Calculated properties

| compound | symmetry | case | functional | result | measured |
|---|---|---|---|---|---|
| MgV3O4 | I4/mmm | - | r²SCAN+U | crystallographic density D<sub>x</sub> 5.04 g/cc; signed distance to the hull of all other phases (positive above) 18 meV/atom | - |
| tantalum ditelluride (TaTe<sub>2</sub>) | C2/m, monoclinic | - | r²SCAN+D4 | crystallographic density D<sub>x</sub> 8.95 g/cc; signed distance to the hull of all other phases (positive above) 11 meV/atom; density of states at the Fermi energy 0.38 per eV per atom | TaTe2 (monoclinic, C2/m): density = 9.4 g/cm³ (298 K) |
| La<sub>4</sub>GeN<sub>2</sub> | Cmcm, orthorhombic | - | r2SCAN | crystallographic density D<sub>x</sub> 6.71 g/cc; signed distance to the hull of all other phases (positive above) 66 meV/atom; E<sub>coh</sub> 5.32 eV atom⁻¹; density of states at the Fermi energy 0.53 per eV per atom | - |
| CsIn<sub>2</sub>SbSe<sub>2</sub> | P-4m2, tetragonal | - | r²SCAN+rVV10 | crystallographic density D<sub>x</sub> 5.28 g/cc; signed distance to the hull of all other phases (positive above) 75 meV/atom; E<sub>coh</sub> 3.14 eV atom⁻¹ | - |
| Rh<sub>2</sub>Te<sub>3</sub> | R-3c, rhombohedral | - | r2SCAN | crystallographic density D<sub>x</sub> 8.43 g/cc; signed distance to the hull of all other phases (positive above) 11 meV/atom; E<sub>coh</sub> 3.97 eV atom⁻¹; density of states at the Fermi energy 0.30 per eV per atom | - |
| Pd<sub>8</sub>Au<sub>7</sub>In<sub>3</sub> | Cmmm, orthorhombic | - | vdW-DF-cx | crystallographic density D<sub>x</sub> 14.51 g/cc; signed distance to the hull of all other phases (positive above) 16 meV/atom; density of states at the Fermi energy 0.30 per eV per atom | - |
| BaY4Sn4Se | Pmmn | no spin | r²SCAN+rVV10 | crystallographic density D<sub>x</sub> 6.05 g/cc; E<sub>coh</sub> 4.78 eV atom⁻¹; density of states at the Fermi energy 0.438 per eV per atom | - |
| NdZnSbO | P4/nmm | - | HSEsol | crystallographic density D<sub>x</sub> 7.14 g/cc; signed distance to the hull of all other phases (positive above) -58 meV/atom | - |
| Be<sub>3</sub>GeTe<sub>5</sub> | P1, triclinic | - | r²SCAN+rVV10 | crystallographic density D<sub>x</sub> 5.29 g/cc; signed distance to the hull of all other phases (positive above) 45 meV/atom; E<sub>coh</sub> 3.42 eV atom⁻¹ | - |
| LiCa2Ge3 | Fmmm | - | PBEsol | crystallographic density D<sub>x</sub> 3.90 g/cc; density of states at the Fermi energy 0.27 per eV per atom | - |
| RbSbS3 | Pbcm | - | r²SCAN+rVV10 | crystallographic density D<sub>x</sub> 3.31 g/cc; signed distance to the hull of all other phases (positive above) 100 meV/atom; E<sub>coh</sub> 3.17 eV atom⁻¹ | - |
| ZnTeO<sub>4</sub> | P2/c, monoclinic | - | r2SCAN | crystallographic density D<sub>x</sub> 6.38 g/cc; E<sub>coh</sub> 3.77 eV atom⁻¹ | - |
| Pt<sub>3</sub>Sn<sub>4</sub>Se<sub>4</sub> | P1, triclinic | - | r2SCAN | crystallographic density D<sub>x</sub> 9.12 g/cc; signed distance to the hull of all other phases (positive above) 19 meV/atom; E<sub>coh</sub> 4.24 eV atom⁻¹ | - |
| Ti<sub>6</sub>Ta<sub>3</sub>C<sub>6</sub>Sb<sub>2</sub>Cl<sub>4</sub> | C2/m, monoclinic | - | r2SCAN | crystallographic density D<sub>x</sub> 6.88 g/cc; E<sub>coh</sub> 6.15 eV atom⁻¹; density of states at the Fermi energy 0.294 per eV per atom | - |
| Cs<sub>3</sub>Ca<sub>2</sub>Cl<sub>7</sub> | I4/mmm, tetragonal | - | r²SCAN+rVV10 | crystallographic density D<sub>x</sub> 3.04 g/cc; signed distance to the hull of all other phases (positive above) 2 meV/atom; E<sub>coh</sub> 3.96 eV atom⁻¹ | - |
| CaMg<sub>26</sub>O<sub>27</sub> | Fm-3m, cubic | - | r²SCAN+rVV10 | crystallographic density D<sub>x</sub> 3.61 g/cc; signed distance to the hull of all other phases (positive above) 20 meV/atom; E<sub>coh</sub> 5.36 eV atom⁻¹ | - |